Calculated properties

Cu$_{2}$S$_{4}$SrTi in #23 (at p = 3 GPa) was studied in HSE, where its calculated E$_{gap}$ equals 1.0 eV.
Al$_{2}$S$_{2}$Se$_{3}$ in #8 was studied in MGGAC, where its average electron effective mass equals 0.72 m_0.
SnH3Cl in Cmc21 was studied in revTPSS, where its calculated E$_{gap}$ equals 4.8 eV.
Within PET-OMat-S (machine-learned potential), Mn$_{2}$Ni$_{3}$Pt$_{3}$ in #8 (remark: not the ground state) is found to have a B$_{0}$ of 163 GPa.
Within r²SCAN, Cd$_{5}$S$_{2}$Te$_{4}$Zn in #156 is found to have a calculated minimum direct band gap of 0.630 eV.
F$_{6}$GeNaRb in #149 was studied in GGA-PBEsol, where its average electron effective mass equals 0.67 m_0.
Fe2P-type Pd$_{2}$Si (-3% isotropic strain within the (11$\bar{2}$0) plane) was studied in r²SCAN, where its mean density of states in a window of roughly ±0.2 eV centred on E$_{F}$ equals 0.191 states/eV per atom, its total energy per atom referenced to zero strain equals 12.45 meV per atom and its mean in-plane stress (negative in compression) equals -4.735 GPa.
Within HSE, PbSe$_{8}$Si$_{5}$ in #12 (remark: doubtful: it includes the strain energy of another functional's geometry) is found to have an E$_{form}$ of -0.1 eV atom⁻¹.
Cr4MoN3 in P63/mmc was studied in r²SCAN (remark: not the ground state; doubtful), where its net spin moment equals 1.2 μ_B/atom.
ordered LiCdP$_{0.5}$Sb$_{0.5}$ in #160 was studied in BEEF-vdW, where its E$_{form}$ equals -0.4 eV atom⁻¹.
Within r²SCAN, CuSn2Te3 in Immm (+3.6% uniaxial strain along [100]) is found to have a mean density of states in a window of roughly ±0.2 eV centred on E$_{F}$ of 0.397 states/eV per atom, a total energy per atom referenced to zero strain of 5.938 meV per atom and a σ$_{uniaxial}$ (tensile > 0) of 1.951 GPa.
AgPd$_{2}$Zr in #194 was studied in WC, where its mean density of states in a window of roughly ±0.2 eV centred on E$_{F}$ equals 0.497 states/eV per atom.
AuInPd$_{2}$Sn$_{4}$ in #164 was studied in GGA-PBEsol, where its B$_{0}$ equals 84 GPa.
Within SevenNet-l3i5+D3(BJ) (machine-learned potential), C$_{2}$H$_{3}$AuClN in #11 (at p = 1 GPa) is found to have an atomic volume of 13 Å³ per atom.
SbCr2AlO6 in R3 was studied in r²SCAN (remark: doubtful), where its hole conductivity effective mass (directional harmonic mean) equals 2.034 m_0.
Cu$_{3}$FrS$_{2}$ in #164 was studied in r²SCAN, where its Θ$_{D}$ (elastic) equals 145.9 K.
CuF$_{6}$Zr in #2 was studied in PBEsol+DMFT, where its largest lasting magnetic moment of any d shell in the paramagnetic regime equals 0.966 μ_B and its maximum instantaneous local moment of a d shell equals 0.986 μ_B.
Within DFT-LDA, I$_{2}$OSe in #59 is found to have an average electron effective mass of 0.26 m_0.
Within HISS, AlC$_{2}$Cr$_{2}$Ti in #194 (ε_[0001] = +2%, uniaxial) is found to have a net spin moment of 0.8 μ_B/atom.
Within r²SCAN-L, GePtSi in #62 (in the SiCoGe lattice) is found to have a mean density of states in a window of roughly ±0.4 eV centred on E$_{F}$ of 0.211 states/eV per atom.
ordered Hg$_{0.25}$Cd$_{0.75}$S$_{0.875}$Se$_{0.125}$ in #156 was studied in GGA-PBEsol, where its atomic volume equals 25 Å³ per atom.
Within r²SCAN, Pd4Al3Ga3 in Pm (Pm order with 61% unlike pairs) is found to have a mean density of states in a window of roughly ±0.4 eV centred on E$_{F}$ of 0.242 states/eV per atom and an energy relative to the P2/c ordering of 2.677 meV per atom.
Within GGA-PBEsol, NbNi$_{4}$Ru$_{2}$Si$_{10}$W in #5 is found to have an atomic volume of 14 Å³ per atom.
Within SCAN+rVV10, Tl2NbO3F in I4mm (-1.5% uniaxial strain along [100], other dimensions held) (remark: doubtful) is found to have an average electron effective mass of 0.47 m_0.
Hf2PtNiSi4 in Pm (+0.75% biaxial strain in the (001) plane) was studied in r²SCAN, where its mean density of states in a window of roughly ±0.2 eV centred on E$_{F}$ equals 0.267 states/eV per atom, its total energy per atom referenced to zero strain equals 1.207 meV per atom and its mean in-plane stress (negative in compression) equals 1.670 GPa.
Within GGA-PBEsol, BeHgMgS3 in Imm2 is found to have a calculated E$_{gap}$ of 1.5 eV.
Fe$_{5}$MnPt$_{4}$ in #123 was studied in PET-OMat-S (machine-learned potential) (remark: without LO-TO splitting), where its maximum zone-center phonon frequency (no LO-TO splitting) equals 251 1/cm.
Within r²SCAN, AuV$_{8}$ in #139 (+2% [001] uniaxial strain, lateral dimensions fixed) is found to have a ⟨d$_{NN}$⟩ of 2.563 angstrom, a smallest first-neighbour distance of gold of 2.707 angstrom and a maximum first-shell bond length around gold of 3.153 angstrom.
Within GGA-PBEsol, AsNO in Cc is found to have an atomic volume of 15 Å³ per atom.
Within PET-OMat-S (machine-learned potential), BCo$_{2}$ in #140 (-1.2% isotropic strain within the (001) plane) is found to have a total energy per atom referenced to zero strain of 3.456 meV per atom and a mean in-plane stress (negative in compression) of -5.477 GPa.
NTaTi in #129 was studied in HSE (remark: doubtful: it includes the strain energy of another functional's geometry), where its E$_{form}$ equals -0.9 eV atom⁻¹.
SeTl$_{2}$ in #164 was studied in r²SCAN, where its atomic volume equals 33 Å³ per atom.